Simulation summary

compound  space group  system  method  remark  result
cristobalite-like germanium diselenide  I-42d  Gd substituting for Ge  HSE06  not checked against measurements  highest stable charge q 1 e; q_min (lowest stable charge state) -1 e
gamma-InSe  -  I_{Se}, site 3a, first coordination shell 3 × In, average site–In distance 2.65 Å  DD-RSH-CAM  this method missed its lab check  highest stable charge q 1 e; q_min (lowest stable charge state) 0.00 e
α-Si3N4  -  Ta_{Si}, Wyckoff 6c, CN = 4 (N), d_avg = 1.74 Å  r2SCAN with HSE06 band edges  a further charge may be stable; this method missed its lab check  highest stable charge q 1 e
wurtzite CdSe  P63mc  interstitial B  r2SCAN+rVV10 with HSE06 band edges  a lower state may be missing  highest stable charge q 3 e; q_min (lowest stable charge state) 0.00 e
ZnTe  F-43m  F_{i}  HSE06  a lower state may be missing; this method missed its lab check  highest stable charge q 1 e; q_min (lowest stable charge state) -1 e
C  Fd-3m  Ce_{C}  r2SCAN with HSE06 band edges  not checked against measurements  highest stable charge q 2 e; q_min (lowest stable charge state) -1 e
α-Ga2O3  R-3c  As_{Ga}  DD-RSH-CAM  a further charge may be stable  highest stable charge q 2 e; q_min (lowest stable charge state) 0.00 e
wurtzite CdS  P63mc  Na_{i}  HSE06  a lower state may be missing; this method missed its lab check  highest stable charge q 1 e; q_min (lowest stable charge state) 0.00 e